amorphous SiOCN with 11 at.% H (Si<sub>40</sub>O<sub>40</sub>N<sub>18</sub>C<sub>10</sub>H<sub>14</sub> model), one triplet O2 molecule, at one cell's bottleneck, in a ring of 10 Si, 4 C and 6 O atoms, centred 1.34 Å from the nearest atom of the undisturbed glass, closest contact O to H 2.14 Å by r2SCAN on r2SCAN+rVV10 geometries (remark: not checked against measurements; the glass is a bond-switching model; the search can miss sites where the gas takes an electron or reacts; the barrier is only a lower bound for its path) -> energy barrier for permeation from the gas phase to the highest saddle point on the most favourable path through the glass 0.72 eV, diffusion barrier (highest point on the lowest-barrier path through the glass, relative to the lowest-energy site) 0.84 eV
SiO<sub>2</sub> in a low-density amorphous state, one HF molecule by r2SCAN on r2SCAN+rVV10 geometries (remark: not checked against measurements; the glass is a bond-switching model; in some cells one of the path's saddles is unconfirmed, so the barrier may be too low, or a lower path may be missing) -> median permeation barrier over 5 cells (highest point on the lowest-barrier path through the glass, relative to the free gas) -0.13 eV, median diffusion barrier over 5 cells (highest point on the lowest-barrier path through the glass, relative to the lowest-energy site) 0.25 eV
organosilicate glass (SiCOH) with two methyl groups to three Si (modelled as Si27C18O45H54), one Ar atom, at one cell's bottleneck, centred 1.54 Å from the nearest atom of the undisturbed glass, closest contact Ar to H 2.60 Å by r2SCAN+rVV10 (remark: not checked against measurements; the glass is a bond-switching model) -> energy barrier for permeation from the gas phase to the highest saddle point on the most favourable path through the glass 0.29 eV, diffusion barrier (highest point on the lowest-barrier path through the glass, relative to the lowest-energy site) 0.55 eV, ZPE correction to the activation energy of permeation 0.01 eV
Si<sub>36</sub>O<sub>75</sub>H<sub>6</sub> model of amorphous SiO<sub>2</sub> with a 1:6 OH-to-Si ratio, one N2 molecule by PBE0-D3(BJ) on r2SCAN+rVV10 geometries (remark: not checked against measurements; the glass is a bond-switching model; in some cells the top is approximate, as no saddle converged, or the barrier is only a lower bound for its path) -> median permeation barrier over 5 cells (highest point on the lowest-barrier path through the glass, relative to the free gas) 0.84 eV, median diffusion barrier over 5 cells (highest point on the lowest-barrier path through the glass, relative to the lowest-energy site) 1.07 eV
OSG (SiCOH) with one methyl group per Si atom (modeled as Si<sub>22</sub>C<sub>22</sub>O<sub>33</sub>H<sub>66</sub>), one He atom, at one cell's bottleneck, centred 1.64 Å from the nearest atom of the undisturbed glass, closest contact He to H 2.29 Å by PBE0-D3(BJ) on r2SCAN+rVV10 geometries (remark: not checked against measurements; the glass is a bond-switching model; the top is approximate, as no saddle converged) -> energy barrier for permeation from the gas phase to the highest saddle point on the most favourable path through the glass 0.07 eV, diffusion barrier (highest point on the lowest-barrier path through the glass, relative to the lowest-energy site) 0.12 eV
Ta<sub>2</sub>O<sub>5</sub> (amorphous), one Ar atom, at one cell's bottleneck, in a ring of 5 Ta and 5 O atoms, centred 0.56 Å from the nearest atom of the undisturbed glass, closest contact Ar to O 2.55 Å by PBE0-D3(BJ) on r2SCAN+rVV10 geometries (remark: not checked against measurements; a learned potential made the glass; bonds of the glass change) -> energy barrier for permeation from the gas phase to the highest saddle point on the most favourable path through the glass 3.21 eV, diffusion barrier (highest point on the lowest-barrier path through the glass, relative to the lowest-energy site) 2.85 eV
amorphous silicon oxycarbide with 9% C and no H (modelled as Si42C10O64), one NH3 molecule by r2SCAN+rVV10 (remark: not checked against measurements; the glass is a bond-switching model; for the intact gas, which may also react with the glass; in some cells a lower path may be missing) -> median permeation barrier over 5 cells (highest point on the lowest-barrier path through the glass, relative to the free gas) 0.23 eV, zero-point-corrected permeation barrier (maximum along the most favorable pathway through the glass, referenced to the isolated gas-phase species, median of 5 simulation cells) 0.34 eV, median diffusion barrier over 5 cells (highest point on the lowest-barrier path through the glass, relative to the lowest-energy site) 1.52 eV, ZPVE-corrected diffusion energy barrier (top of the easiest percolation path through the glass, lowest-energy site taken as zero, median over 5 cells) 1.47 eV
BPSG oxide with atomic ratios B/Si = 3/14 and P/Si = 2/14 (simulation cell Si<sub>28</sub>B<sub>6</sub>P<sub>4</sub>O<sub>75</sub>), one H2 molecule, at one cell's bottleneck, in a ring of 5 Si, 1 B, 1 P and 7 O atoms, centred 2.27 Å from the nearest atom of the undisturbed glass, closest contact H to O 2.39 Å by rev-vdW-DF2 on r2SCAN+rVV10 geometries (remark: not checked against measurements; the glass is a bond-switching model; one of the path's saddles is unconfirmed, so the barrier may be too low) -> energy barrier for permeation from the gas phase to the highest saddle point on the most favourable path through the glass 0.22 eV, diffusion barrier (highest point on the lowest-barrier path through the glass, relative to the lowest-energy site) 0.36 eV
hydrogenated amorphous silicon carbonitride (SiCN:H) with 21% H (modelled as Si46N32C26H28), one HCl molecule, at one cell's bottleneck, in a ring of 11 Si, 5 C and 6 N atoms, centred 1.77 Å from the nearest atom of the undisturbed glass, closest contact H to H 1.42 Å by PBE0-D3(BJ) on r2SCAN+rVV10 geometries (remark: not checked against measurements; the glass is a bond-switching model; for the intact gas, which may also react with the glass) -> energy barrier for permeation from the gas phase to the highest saddle point on the most favourable path through the glass 0.74 eV
phosphorus-doped oxide (PSG) with 1 P per 8 Si (Si<sub>32</sub>P<sub>4</sub>O<sub>74</sub> cell), one H2 molecule, at one cell's bottleneck, in a ring of 7 Si, 1 P and 8 O atoms, centred 2.16 Å from the nearest atom of the undisturbed glass, closest contact H to O 2.18 Å by r2SCAN+rVV10 (remark: not checked against measurements; the glass is a bond-switching model) -> energy barrier for permeation from the gas phase to the highest saddle point on the most favourable path through the glass 0.35 eV, diffusion barrier (highest point on the lowest-barrier path through the glass, relative to the lowest-energy site) 0.48 eV, ZPE correction to the activation energy of permeation 0.12 eV
hydrogenated amorphous carbon (a-C:H) with 36% H (modelled as C96H54), one H2 molecule, at one cell's bottleneck, in a ring of 21 C atoms, centred 1.46 Å from the nearest atom of the undisturbed glass, closest contact H to H 1.82 Å by r2SCAN on r2SCAN+rVV10 geometries (remark: the same calculation in r2SCAN+rVV10 missed its lab check on average over such films; the glass is a bond-switching model) -> energy barrier for permeation from the gas phase to the highest saddle point on the most favourable path through the glass 0.72 eV, diffusion barrier (highest point on the lowest-barrier path through the glass, relative to the lowest-energy site) 0.78 eV
sp²-bonded a-BN, one He atom, at one cell's bottleneck, in a ring of 7 B and 7 N atoms, centred 1.7 Å from the nearest atom of the undisturbed glass, closest contact He to N 2.19 Å by r2SCAN on r2SCAN+rVV10 geometries (remark: not checked against measurements; the glass is a bond-switching model) -> energy barrier for permeation from the gas phase to the highest saddle point on the most favourable path through the glass 1.11 eV, diffusion barrier (highest point on the lowest-barrier path through the glass, relative to the lowest-energy site) 1.12 eV
amorphous Si<sub>36</sub>F<sub>8</sub>O<sub>68</sub> representing fluorosilicate glass (SiOF) with 7 at.% F, one Kr atom, at one cell's bottleneck, in a ring of 7 Si and 7 O atoms, centred 2.02 Å from the nearest atom of the undisturbed glass, closest contact Kr to O 2.79 Å by r2SCAN+rVV10 (remark: not checked against measurements; the glass is a bond-switching model) -> energy barrier for permeation from the gas phase to the highest saddle point on the most favourable path through the glass 1.23 eV, diffusion barrier (highest point on the lowest-barrier path through the glass, relative to the lowest-energy site) 1.55 eV, ZPE correction to the activation energy of permeation 0.02 eV
hydrogenated amorphous silicon carbonitride (a-SiCN:H, 39 at.% H, Si<sub>36</sub>N<sub>22</sub>C<sub>28</sub>H<sub>54</sub> cell), one NO molecule, at one cell's bottleneck, centred 1.95 Å from the nearest atom of the undisturbed glass, closest contact N to H 2.12 Å by r2SCAN on r2SCAN+rVV10 geometries (remark: not checked against measurements; the glass is a bond-switching model; the search can miss sites where the gas takes an electron or reacts) -> energy barrier for permeation from the gas phase to the highest saddle point on the most favourable path through the glass 0.40 eV, diffusion barrier (highest point on the lowest-barrier path through the glass, relative to the lowest-energy site) 0.47 eV
TiO<sub>2</sub> (amorphous), one H2O molecule, at one cell's bottleneck, in a ring of 5 Ti and 5 O atoms, centred 1.6 Å from the nearest atom of the undisturbed glass, closest contact H to O 1.48 Å by rev-vdW-DF2 on r2SCAN+rVV10 geometries (remark: not checked against measurements; a learned potential made the glass; bonds of the glass change; for the intact gas, which may also react with the glass; a lower path may be missing) -> energy barrier for permeation from the gas phase to the highest saddle point on the most favourable path through the glass 1.75 eV, diffusion barrier (highest point on the lowest-barrier path through the glass, relative to the lowest-energy site) 2.27 eV
Nb<sub>2</sub>O<sub>5</sub> (amorphous), one He atom, at one cell's bottleneck, in a ring of 6 Nb and 6 O atoms, centred 1.95 Å from the nearest atom of the undisturbed glass, closest contact He to O 2.25 Å by r2SCAN on r2SCAN+rVV10 geometries (remark: not checked against measurements; a learned potential made the glass) -> energy barrier for permeation from the gas phase to the highest saddle point on the most favourable path through the glass 0.58 eV, diffusion barrier (highest point on the lowest-barrier path through the glass, relative to the lowest-energy site) 0.58 eV
Al<sub>2</sub>SiO<sub>5</sub> (amorphous), one N2 molecule, at one cell's bottleneck, in a ring of 4 Al, 2 Si and 6 O atoms, centred 1.57 Å from the nearest atom of the undisturbed glass, closest contact N to O 2.40 Å by rev-vdW-DF2 on r2SCAN+rVV10 geometries (remark: not checked against measurements; a learned potential made the glass; bonds of the glass change; a lower path may be missing) -> energy barrier for permeation from the gas phase to the highest saddle point on the most favourable path through the glass 3.10 eV, diffusion barrier (highest point on the lowest-barrier path through the glass, relative to the lowest-energy site) 2.90 eV
amorphous SiBCN with 8 at.% H (Si<sub>28</sub>B<sub>24</sub>N<sub>54</sub>C<sub>8</sub>H<sub>10</sub> model), one H2 molecule by r2SCAN+rVV10 (remark: not checked against measurements; the glass is a bond-switching model; for the intact gas, which may also react with the glass) -> median permeation barrier over 5 cells (highest point on the lowest-barrier path through the glass, relative to the free gas) 0.36 eV, zero-point-corrected permeation barrier (maximum along the most favorable pathway through the glass, referenced to the isolated gas-phase species, median of 5 simulation cells) 0.48 eV, median diffusion barrier over 5 cells (highest point on the lowest-barrier path through the glass, relative to the lowest-energy site) 0.52 eV, ZPVE-corrected diffusion energy barrier (top of the easiest percolation path through the glass, lowest-energy site taken as zero, median over 5 cells) 0.57 eV
hydrogenated amorphous silicon carbide (SiC:H) with 42% H (modelled as Si40C44H60), one Ar atom, at one cell's bottleneck, centred 0.98 Å from the nearest atom of the undisturbed glass, closest contact Ar to H 2.23 Å by rev-vdW-DF2 on r2SCAN+rVV10 geometries (remark: not checked against measurements; the glass is a bond-switching model; the top is approximate, as no saddle converged) -> energy barrier for permeation from the gas phase to the highest saddle point on the most favourable path through the glass 2.53 eV, diffusion barrier (highest point on the lowest-barrier path through the glass, relative to the lowest-energy site) 2.45 eV
Si<sub>2</sub>N<sub>2</sub>O (amorphous), one Ar atom, at one cell's bottleneck, in a ring of 5 Si, 4 N and 1 O atoms, centred 2.05 Å from the nearest atom of the undisturbed glass, closest contact Ar to Si 2.43 Å by PBE0-D3(BJ) on r2SCAN+rVV10 geometries (remark: not checked against measurements; a learned potential made the glass) -> energy barrier for permeation from the gas phase to the highest saddle point on the most favourable path through the glass 4.76 eV, diffusion barrier (highest point on the lowest-barrier path through the glass, relative to the lowest-energy site) 4.22 eV
ZrO<sub>2</sub> (amorphous), one Ar atom, at one cell's bottleneck, centred 2.23 Å from the nearest atom of the undisturbed glass, closest contact Ar to O 2.59 Å by rev-vdW-DF2 on r2SCAN+rVV10 geometries (remark: not checked against measurements; a learned potential made the glass; bonds of the glass change; what the saddle joins is unconfirmed; the barrier is only a lower bound for its path) -> energy barrier for permeation from the gas phase to the highest saddle point on the most favourable path through the glass 5.12 eV, diffusion barrier (highest point on the lowest-barrier path through the glass, relative to the lowest-energy site) 3.84 eV